{"compound": "MnBaKCsBr6", "space_group": "P3m1, #156", "method": "HSE06", "remark": "doubtful: the cell and its end members may not have kept one structure", "enthalpy of mixing ΔH_mix from the P-3m1 end members Cs2BaMnBr6 and K2BaMnBr6 [meV atom⁻¹]": 1.030}